Task: estimate the harmonic transition-state theory on r2SCAN+rVV10//rev-vdW-DF2 result for MoO(OH)* → MoO* + OH* on Mo(111) (remark: the same calculation in rev-vdW-DF2 missed its lab check on barriers; no saddle was found on the path).
Answer: log10 of the forward rate coefficient in s⁻¹ at 200 °C 6.4, log10 of the forward rate coefficient in s⁻¹ at 300 °C 7.9, log10 of the forward rate coefficient in s⁻¹ at 400 °C 9.0 and lg(k_rev/s⁻¹) at 300 °C, site-normalised, unit coverages 11.0

Q: What does harmonic transition-state theory on optB88-vdW//rev-vdW-DF2 give for the reaction RuCp2* + H* → Ru(Cp)* + CpH* on Ru(10-15) (remark: the same calculation in rev-vdW-DF2 missed its lab check on barriers; only an estimate, as no saddle converged)?
A: The log10 of the forward rate constant in s⁻¹ at 200 °C, per site at unit coverages is -1.5, the log10 of the forward rate constant in s⁻¹ at 300 °C, per site at unit coverages is 1.2, the log10 of the forward rate constant in s⁻¹ at 400 °C, per site at unit coverages is 3.0 and the lg(k_rev/s⁻¹) at 300 °C, site-normalised, unit coverages is -8.2.